Compound	Symmetry	Theory	Result
triclinic C12H14F3NO4SSn	#2	r2SCAN+rVV10	S 3p PDOS per atom integrated over occupied states 1.4; S 3p-band center vs. VBM (occupied states) -7.55 eV; F 2p PDOS per atom integrated over occupied states 5.1; F 2p-band center vs. VBM (occupied states) -7.22 eV
orthorhombic Ba4SrPd2 intermetallic	#46	DFT-r2SCAN	Ba 5p PDOS per atom integrated over occupied states 6.0; Ba 5p-band center vs. EF (occupied states) -14.39 eV; Pd 4d PDOS per atom integrated over occupied states 9.7; Pd 4d-band center vs. EF (occupied states) -2.84 eV